Within band alignment in G0W0 (on r²SCAN's bands), the MgSnI<sub>4</sub> (0001) surface (P-3m1) is found to have an ionisation energy of the most stable surface (G₀W₀) of 6.58 eV and a depth of the G0W0 quasiparticle conduction band edge below the vacuum level of 3.32 eV.
Within band alignment in G0W0 (on r²SCAN's bands), the B3 ZnO (1 1 0) surface is found to have an ionisation energy of the most stable surface (G₀W₀) of 7.48 eV and a depth of the G0W0 quasiparticle conduction band edge below the vacuum level of 4.72 eV. Experimentally, ZnO (P63mc) has an ionisation energy of 7.7 eV (hole-blocking layer, quoted as HOMO level). Experimentally, ZnO (wurtzite, P63mc) has an electron affinity of 4.35 eV.